Computed values

Formula, Space group, Method, Magnetization M [μ_B/atom]
Ag3BiSe4, P21/c, r²SCAN+rVV10, 0.00
Cs6SBr4, #167, r²SCAN+rVV10, 0.00
Ba2FeO4, P21/c, DFT (r2SCAN), 0.00
Fe4CoAl2, #166, DFT (r2SCAN), 1.58